DFT results

Formula	System	Functional	Remark	Result
bare W(110)	reaction SiMe2Cl2 → SiC2H6* + Cl* + Cl* (in which further bonds part too; SiMe2Cl2 = dichlorodimethylsilane), 1.13 nm² cell, gas at 10 Pa	transition-state theory on rev-vdW-DF2//r2SCAN+rVV10	this method missed its lab check on sticking probabilities; other bonds change too	log10 of the reverse rate constant in s⁻¹ (250 °C) -14.0
a-MoO$_3$ with 4.1 OH/nm² (Mo native oxide model)	reaction O-H* + Ru(tmm)(CO)3 → O-Ru(CO)3(tmm·H)* (Ru(tmm)(CO)3 = tricarbonyl(trimethylenemethane)ruthenium) at a full inhibitor layer of (dimethylamino)trimethylsilane (bound by SiMe3(NMe2) + H* → SiC3H9* + C2H7N; 2.7 per nm²), less one molecule per cell,, surface cell area 1.46 nm², p = 10 Pa	transition-state theory on optB88-vdW//r2SCAN+rVV10	not checked against measurements; from a constrained structure, not a true saddle; one patch of a glass that a learned potential made; with estimated vibrations	log10 of the reverse rate constant in s⁻¹ (250 °C) 5.9
bare amorphous Al$_2$O$_3$ surface	reaction Hf(NEtMe)4 → Hf(NEtMe)3* + NEtMe* (Hf(NEtMe)4 = tetrakis(ethylmethylamido)hafnium), surface cell area 1.11 nm², p = 10 Pa	transition-state theory on ωB97M-V//r2SCAN+rVV10	r2SCAN+rVV10 missed its lab check on sticking probabilities; an unconfirmed saddle; crowded by its periodic images; one patch of a glass that a learned potential made; with estimated vibrations	log10 of the reverse rate constant in s⁻¹ (250 °C) 12.3
amorphous Si$_3$N$_4$ with 4.3×10¹⁴ cm⁻² NH$_2$ and 4.3×10¹⁴ cm⁻² NH	reaction C4H11N* → C4H8 + H2N* + H* at a full inhibitor layer of butylamine (bound by BuNH2 → C4H11N*; 1.7 per nm²), 1.16 nm² of surface per supercell	transition-state theory on optB88-vdW//r2SCAN+rVV10	r2SCAN+rVV10 missed its lab check on layers' densities and losses; its edge-sharing tetrahedra may be unusually reactive; one patch of a glass that a learned potential made; other bonds change too; the slab has a lower form	log10 of the reverse rate constant in s⁻¹ (250 °C) -7.0; Arrhenius activation energy of desorption of the gaseous product (250 °C) 0.49 eV; log10 of the rate constant of desorption of the gaseous product in s⁻¹ (250 °C) 11.4
amorphous Ta$_2$O$_5$ surface bearing 4.7 OH groups per nm²	reaction O-H* + MoCl5 → O-MoCl4* + HCl, surface cell area 1.27 nm², p = 10 Pa	transition-state theory on HSE06-D3(BJ)//r2SCAN+rVV10	r2SCAN+rVV10 missed its lab check on sticking probabilities; a higher saddle may lie on the way; one patch of a glass that a learned potential made; other bonds change too; the slab has a lower form; with estimated vibrations	log10 of the reverse rate constant in s⁻¹ (250 °C) 12.0; log10 of the reaction probability per collision (250 °C) 0.0
clean (0001) surface of cobalt	reaction Ru(tmm)(CO)3 → C7H5O3Ru* + H* (by C-H scission; Ru(tmm)(CO)3 = tricarbonyl(trimethylenemethane)ruthenium) at a full inhibitor layer of acetylacetone (enol) (bound by Hacac → C5H7O2* + ½ H2; 2.7 per nm²), less one molecule per cell,, surface cell area 1.47 nm², p = 10 Pa	transition-state theory on rev-vdW-DF2//r2SCAN+rVV10	not checked against measurements; an unconfirmed saddle; no path to this product was searched; the inhibitors move aside, over an unknown barrier; with estimated vibrations	log10 of the reverse rate constant in s⁻¹ (250 °C) 7.3
amorphous HfO$_2$ surface bearing 6.7 OH groups per nm²	reaction [C4H10N]* + HfCp(NMe2)3 → NMe2* + [C4H10N]Hf(C5H5)(NMe2)2 (HfCp(NMe2)3 = (cyclopentadienyl)tris(dimethylamido)hafnium) at a full inhibitor layer of butylamine (bound by BuNH2 + OH* → C4H10N* + H2O; 4.2 per nm²), less one molecule per cell,, surface cell area 1.19 nm², p = 10 Pa	transition-state theory on HSE06-D3(BJ)//r2SCAN+rVV10	not checked against measurements; from a constrained structure, not a true saddle; in the adsorbed product the ligand only bridges to the surface; one patch of a glass that a learned potential made; the constraint may raise the top; with estimated vibrations	log10 of the reverse rate constant in s⁻¹ (250 °C) 9.0
bare TiN(100)	reaction RuCp2 → C10H9Ru* + H* (by C-H scission, with the H going to the surface's N; RuCp2 = bis(cyclopentadienyl)ruthenium) at a full inhibitor layer of ethanol (bound by EtOH → C2H5O* + ½ H2; 6.7 per nm²), less one molecule per cell,, 1.78 nm² cell, gas at 10 Pa	transition-state theory on optB88-vdW//r2SCAN+rVV10	not checked against measurements; a lower path may exist; with estimated vibrations	log10 of the reverse rate constant in s⁻¹ (250 °C) 11.7
clean (111) surface of copper	reaction Hf(NMe2)4 → C8H23HfN4* + H* (by C-H scission; Hf(NMe2)4 = tetrakis(dimethylamido)hafnium) at a full inhibitor layer of acetic acid (bound by AcOH → C2H3O2* + ½ H2; 6.7 per nm²), less one molecule per cell,, surface cell area 1.48 nm², p = 10 Pa	transition-state theory on r2SCAN+rVV10	not checked against measurements; a product has no bond to the surface, and might desorb; with estimated vibrations	log10 of the reverse rate constant in s⁻¹ (250 °C) 11.8
methylated amorphous SiO2 (a model of SiOCH), with 2.8 Si-CH3 and 1.4 OH per nm², carrying the product of O-H* + Ru(PhEt)(Et-chd) → O-Ru(PhEt)(Et-chd·H)*	reaction Ru(PhEt)(Et-chd·H)* + H2 → Ru(Et-chd·H)(H2)* + PhEt (with further changes of bonds), surface cell area 1.45 nm², p = 10 Pa	transition-state theory on optB88-vdW//r2SCAN+rVV10	not checked against measurements; a lower path may exist; a structure isn't fully relaxed; an unconfirmed saddle; one patch of a glass that a learned potential made; other bonds change too; the saddle may be that of another motion; the slab may have a lower form; with estimated vibrations	log10 of the reverse rate constant in s⁻¹ (250 °C) -0.6
bare Ru(0001)	reaction Mo(cht)(CO)3 → C10H7MoO3* + H* (by C-H scission; Mo(cht)(CO)3 = tricarbonyl(cycloheptatriene)molybdenum), 1.01 nm² cell, gas at 10 Pa	transition-state theory on optB88-vdW//r2SCAN+rVV10	r2SCAN+rVV10 missed its lab check on sticking probabilities; other bonds change too	log10 of the reverse rate constant in s⁻¹ (250 °C) 6.7
bare Mo(110)	reaction C4H7O* + H2 → butanal + H* at a full inhibitor layer of butanal (bound by butanal → C4H7O* + ½ H2; 5.9 per nm²), 1.54 nm² cell, gas at 10 Pa	transition-state theory on optB88-vdW//r2SCAN+rVV10	r2SCAN+rVV10 missed its lab check on layers' densities and losses; a lower path may exist; the reference surface relaxed to a lower form; the saddle may be that of another motion	log10 of the reverse rate constant in s⁻¹ (250 °C) 0.2; log10 of the reaction probability per collision (250 °C) -9.8
m-ZrO$_2$($\bar{1}$11) hydroxylated with 4.5 bridging OH nm⁻²	reaction O-H* + HfI4 → O-HfI3* + HI, surface cell area 1.33 nm², p = 10 Pa	transition-state theory on HSE06-D3(BJ)//r2SCAN+rVV10	r2SCAN+rVV10 missed its lab check on sticking probabilities; a lower path may exist; other bonds change too	log10 of the reverse rate constant in s⁻¹ (250 °C) 11.7; log10 of the reaction probability per collision (250 °C) 0.0
AlN(0001) with 75% of the surface Al atoms bearing NH$_2$ and 25% bearing NH$_3$	reaction N-H* + MoF6 → N-MoF5* + HF, surface cell area 1.00 nm², p = 10 Pa	transition-state theory on ωB97M-V//r2SCAN+rVV10	r2SCAN+rVV10 missed its lab check on sticking probabilities; a lower path may exist; a proton moves first, over the path's highest saddle; other bonds change too; the polar slab has an unscreened field	log10 of the reverse rate constant in s⁻¹ (250 °C) 3.2